DFT results

1. SiH2I2* dissociation to SiH2I* + I* over I-precovered (5.6 nm⁻²), Si-terminated tetragonal WSi2(112), 1.24 nm² cell: rev-vdW-DF2 (remark: this method missed its lab check on clean surfaces' barriers; the layer has a lower arrangement that the search missed; the surface itself rearranges; the layer rearranges into a higher form than its reference, and a lower one may exist; may include a further rebuilding of the surface) E_TS − E(gas-phase reactant) 1.20 eV, E_TS(covered) − E_TS(clean), both relative to the gas phase 1.67 eV
2. In-Ga-O in the amorphous phase (In:Ga at. ratio 2:1), 9 non-hydroxyl O atoms (those within 4 Å of the defect) at interstitial H (charge -1; as a hydroxyl; nearest metals In at 2.5 Å, Ga at 2.6 Å, In at 2.6 Å, In at 2.7 Å and In at 3.3 Å): r2SCAN (remark: not checked against measurements; a learned potential made the glass; metals trap two of the electrons, and in HSE06 such forms are almost never as stable as charge +1; without the cell's charged background, about 0.2 eV higher per unit of positive charge) initial-state contribution to the mean oxygen 1s binding-energy shift from the same atoms in the absence of the defect -0.18 eV
3. alpha-gallia (R-3c), Zn on the Ga site, charge +1, 2 unpaired electrons, no free-carrier scattering, 1e20 defects/cm³, averaged over directions: HSE06 (partly with r²SCAN force constants) + T-matrix and Boltzmann transport (remark: the same calculation in r2SCAN missed its lab check on dopants that give free carriers; the defect's scattering is probably a little low; leaves out scattering by the defect's spin or reorientation; the change in the bonds probably reaches beyond the atoms calculated) phonon heat conductivity at a temperature of 200 K 19.3 W/(m·K), phonon heat conductivity at a temperature of 400 K 9.45 W/(m·K), phonon heat conductivity at a temperature of 600 K 6.45 W/(m·K)
4. copper (Fm-3m), pair of substitutional Co and P atoms on the Cu sublattice, 108-site supercell, 2.44 Å apart, on lattice sites 2.53 Å apart, sharing 4 host neighbours: r2SCAN change in relaxation volume upon pair formation -1.0 Å3, max. displacement of a matrix atom 0.04 Å, q_Bader(Co) 0.18 e, closest Co-Cu contact 2.53 Å, displacement of Co from the ideal lattice site 0.05 Å, q_Bader(P) -0.57 e
5. diamond-cubic germanium, substitutional P dopant next to a substitutional P dopant, at the measured lattice, charge 0, D3d symmetry, local vibrational mode: the highest of 2, shared by the defect's P and P, 2-fold degenerate: r2SCAN (remark: a nearby empty level may soften the modes too much; the cell may be too small; may depend on the cell's size and k-points) harmonic frequency 356 cm^-1
6. zinc-blende AlAs (F-43m), N on As's site next to a vacancy of As, in the lowest form on its migration path: HSE06 (remark: not checked against measurements) algebraically smallest eigenvalue of P_ij, the elastic dipole tensor, in the -1 charge state with E_F at the valence-band edge (positive if the crystal expands) -33.2 eV, median eigenvalue of P_ij for q = -1 and E_F = E_v (positive = lattice expansion) -31.2 eV, highest principal component of the elastic dipole tensor, P_max (charge state -1, Fermi level at the valence band maximum, positive for expansion of the host) -17.7 eV
7. PH3 on OH/H-terminated GaAs(110), one OH per top Ga and one H per top As, coverage 0.74 per nm², intact: r²SCAN+rVV10 (remark: not checked against measurements; the surface is metastable, as it has a lower form) binding energy to the surface (negative if bound) -0.31 eV
8. amorphous Hf2Si2O5N2 network, one H2 molecule, at one cell's bottleneck, in a ring of 3 Hf, 2 Si, 1 N and 4 O atoms, centred 1.57 Å from the nearest atom of the undisturbed glass, closest contact H to O 1.69 Å: transition-state theory on r²SCAN+rVV10 (remark: not checked against measurements; a learned potential made the glass; bonds of the glass change; uncertain by an order of magnitude or more; a real film may be far more permeable) log10(P in mol/m/s/Pa) for the given cell, dilute-gas regime, 25 °C -44.0, log10(P in mol/m/s/Pa) for the given cell, dilute-gas regime, 200 °C -32.7, log10(P in mol/m/s/Pa) for the given cell, dilute-gas regime, 400 °C -27.0, log10(P in mol/m/s/Pa) for the given cell, dilute-gas regime, 900 °C -21.2
9. ZnSe (F-43m), Cu on Zn's site at the Zn core of the 30° Shockley partial, Burgers vector 1/6⟨112⟩, line along ⟨110⟩, glide plane (111), core structure: glide set, unreconstructed, one defect per 16.0 Å of line: r2SCAN (remark: not checked against measurements) charge transition level ε(0/-1) in the bulk, relative to the VBM 0.48 eV
10. molybdenum monophosphide (P-6m2), free-standing [10-10] nanowire (d = 1.66 nm), 84 atoms per repeat, as Mo42P42, 300 K, current along the wire: r2SCAN (remark: not checked against measurements; magnetic here, unlike the bulk, perhaps spuriously; functionals differ widely on its moments) ballistic-limit conductance (chemical potential shift Δμ = -0.2 eV) 6.55 G₀, ballistic-limit conductance (chemical potential shift Δμ = -0.1 eV) 4.90 G₀, ballistic-limit conductance (chemical potential shift Δμ = +0.1 eV) 3.16 G₀, ballistic-limit conductance (chemical potential shift Δμ = +0.2 eV) 3.42 G₀
11. interstitial H near the interface of HfO2 on Ga-terminated GaAs(001), 0.1 Å into the GaAs from interface 2, the lower cation-terminated (001) face of GaAs against HfO2, bonded to 1 O at charge +1, bonded to 1 Ga + 1 Hf at charge -1: HSE06 (remark: one site in one model) total spin magnetic moment (q = +1) 0.00 μB, shortest bond length of the H atom, to O, charge state +1 0.977 Å, Q(H) from IAO analysis, charge state +1 0.37 e
12. cubic diamond (carbon), substitutional Ca dopant, charge +2, 2 unpaired electrons, no free-carrier scattering, 1e20 defects/cm³: HSE06 (partly with r²SCAN force constants) + T-matrix and Boltzmann transport (remark: the same calculation in r2SCAN missed its lab check on dopants that give free carriers; leaves out scattering by the defect's spin or reorientation; may not be converged in the phonon mesh; rough, as its spin state depends on the k-points) LTC at room temperature with the defect modelled solely by its mass difference ΔM 911 W/(m·K), phonon thermal conductivity at room temperature with defect-induced force-constant changes but no mass difference 535 W/(m·K)
13. reaction Pt(CH3)2(cod)* → Pt(CH2)(CH3)(cod)* + H* on Pt(111), cod: 1,5-cyclooctadiene: rev-vdW-DF2 (remark: this method missed its lab check; it probably has a faster way to split) activation energy from the adsorbed reactant 0.77 eV, E_TS − E(gas-phase reactant) -1.33 eV
14. quartz-type germanium oxide, Au on the Ge site: r²SCAN with HSE06 band edges (remark: spin-orbit coupling matters here, and is left out; less sure for a partly filled d or f shell; a charge may not be stable; the host's gap may be too narrow) transition level ε(1+/0) measured from the VBM 1.44 eV, transition level ε(1+/0) measured down from the CBM 4.05 eV
15. reaction Ni(iPr-dad)* → Ni* + iPr-dad* on Al-terminated Ni2Al3(10-11), iPr-dad: 1,4-diisopropyl-1,4-diazabutadiene: r²SCAN+rVV10//rev-vdW-DF2 (remark: this method puts whole depositions too far uphill; the surface itself rearranges) ΔE_rxn (species adsorbed separately) 0.03 eV
16. bilayer of PtSSe (Se-Pt-S from the bottom) on H-MoTe2 in AbA CaB stacking, sites lettered from the bottom, anions in capitals, strained to a common lattice: rev-vdW-DF2 with spin-orbit coupling (remark: not checked against measurements) VBM energy at K with the top-side vacuum level set to zero -5.825 eV, fraction of the VBM probability density in layer 1 from the bottom 98 %, fraction of the VBM probability density in layer 2 from the bottom 2 %, E_CBM(0.73 Γ→K) − E_vac (top side) -5.140 eV, layer-projected weight of the conduction band minimum (CBM) on layer 1 from the bottom 10 %, layer-projected weight of the conduction band minimum (CBM) on layer 2 from the bottom 90 %
17. ruthenium metal (P6_3/mmc), tungsten as a solute on the (0001) face, unreconstructed, with the B step (close-packed, with a triangular microfacet), on the vicinal (01-19) surface with terraces 10.5 Å wide on average, between A and B steps in turn, one W per 8.1 Å of step, with W in place of a top-layer Ru atom in the terrace's middle: RPBE on rescaled PBEsol geometries W site moment, m(W) 0.0 μB
18. the reaction 1/2 [RhCl(CO)2]2(g) + 1/6 SiH4(g) → Rh(s) + 1/6 SiCl2(g) + 2 CO(g) + 2/3 HCl(g): RPBE//rev-vdW-DF2 (remark: this method missed its lab check, putting depositions too far uphill) E_elec(products) − E_elec(reactants) 1.69 eV, Δ_rG at 200 °C, p_i = 1 bar for every gas 0.11 eV, Δ_rG at 300 °C, p_i = 1 bar for every gas -0.19 eV, Δ_rG at 400 °C, p_i = 1 bar for every gas -0.48 eV
19. V_O+H complex in a-InAlO with In:Al = 2:1, mean over sites: HISS + transition-state theory with r²SCAN prefactors (remark: a learned potential made the glass; not checked against measurements) log10 of the rate in Hz at 100 °C for the lowest-barrier hop that takes H off a metal and into a hydroxyl, charge +1 -3.2, log10 of the rate in Hz at 250 °C for the lowest-barrier hop that takes H off a metal and into a hydroxyl, charge +1 1.5, log10 of the rate in Hz at 400 °C for the lowest-barrier hop that takes H off a metal and into a hydroxyl, charge +1 4.2
20. the reaction cyclo[C(CF3)CHC(CF3)OSiO]* → SiOC(CF3)(CHC(CF3)(O))* on Ir(111): harmonic transition-state theory on optB88-vdW//rev-vdW-DF2 (remark: the same calculation in rev-vdW-DF2 missed its lab check on barriers) log10 of the forward rate constant in s⁻¹ at 200 °C 6.1, log10 of the forward rate constant in s⁻¹ at 300 °C 7.2, log10 of the forward rate constant in s⁻¹ at 400 °C 8.0, common logarithm of the rate constant of the back reaction in s⁻¹ at 300 °C 10.2
21. otherwise H-covered Si(110), band of the symmetric C-H stretch of CH3 bonded to Si (one mode per cell) at the reacting site after the step SiH3CH3(g) → SiH3* + CH3* (at two bonded surface atoms (bare Si and bare Si)), 1.3 nm² cell: PBEsol (remark: the product may have lower forms) harmonic vibrational frequency 2939 cm^-1
22. gaseous BMe2(Me-amd), name: (N,N'-dimethylacetamidinato)dimethylborane: PBE0-D3(BJ)//ωB97X-D3(BJ) (remark: not checked against measurements; the ion is at best metastable; a dipole-bound anion wouldn't show in this basis) adiabatic electron affinity -0.67 eV
23. (101)-oriented alpha-cristobalite SiO2 with a silanol number of 4.9 OH/nm2 (all single silanols), reaction O-GeH3* + NH3 → O-GeH2(NH2)* + H2 (co-reactant's ligand exchange; following O-H* + Ge2H6 → O-GeH3* + GeH4; the grafted Ge is bonded to one O of the surface; GeH3 = germyl), 1.63 nm² cell: transition-state theory on RPBE//r²SCAN+rVV10 (remark: r2SCAN+rVV10 missed its lab check on barriers) base-10 logarithm of the forward reaction rate constant (s⁻¹) from the adsorbed complex at 300 °C -6.9, base-10 logarithm of the forward reaction rate constant (s⁻¹) from the adsorbed complex at 400 °C -4.4
24. ZnO (P63mc) with V on 2.78% of the Zn sites (1.2×10²¹ cm⁻³), periodic array of neutral dopants, at the undoped r2SCAN lattice, no spin-orbit coupling: LAK on r²SCAN geometries (remark: not checked against measurements) band velocity at the Fermi surface normalized to the undoped band's (corrected for the dopant array's band folding) 0.98, Fermi-surface spectral weight of the unfolded band 96 %, V-projected weight of the band at E_F 2.7 %, Fermi-surface band character from the original atom on the dopant site, before substitution 1.2 %